DFT results

Ta4GaSi (tantalum gallium silicide) [I422] by r²SCAN => density 13.88 g/cm^3, decomposition energy (negative if stable) 25 meV atom⁻¹, E_coh 7.01 eV per atom, DOS at the Fermi level 0.48 per eV per atom